Computed values

| compound | space group | theory | energy relative to the Cmm2 order with 60% unlike pairs [meV/atom] |
|---|---|---|---|
| GeO₈SiZr₂ | Imm2, orthorhombic | r²SCAN | 4.879 |